K2AlInTe4 [I-42m] by LDA → B0 24 GPa